We ran DFT-HSE06 on FeGe₂ in P4/mmm (ferromagnetic (100) sheets with alternating magnetization) and found that its net magnetic moment μ is 0.00 μ_B/atom. We ran CHGNet 0.3.0 (machine-learned potential) on PdNi2In in P4/mmm (+2% biaxial strain in the (001) plane) and found that its strain energy is 2.986 meV/atom and its direction-averaged in-plane stress σ_ip (positive for tension) is 1.566 GPa.